We ran HSE06//r²SCAN+rVV10 on the reaction H(surface) + 1/2 Cl2(g) → Cl(surface) + 1/2 H2(g) on Ge(111) with one H on every top Ge atom after H→Cl exchange of 7.2 per nm² (in-plane supercell area: 1.25 nm2) (remark: r2SCAN+rVV10 missed its lab check on metals) and found that its coverage-averaged reaction energy, 0 → this coverage is -1.38 eV. When the reaction 1/2 O2(g) → O(surface) on H-saturated 4H-SiC(000-1) (one H on each topmost C) after 24.4 O/nm² of adsorption (in-plane supercell area: 0.98 nm2) is calculated with rev-vdW-DF2//r²SCAN+rVV10 (remark: r2SCAN+rVV10 missed its lab check on metals; a rebuilt layer, which a real surface needn't reach; on the hexagonally stacked one of this polytype's two terraces), the coverage-averaged reaction energy, 0 → this coverage is -3.04 eV and the incremental reaction energy, averaged from 12.2 per nm² up to this coverage is -2.94 eV.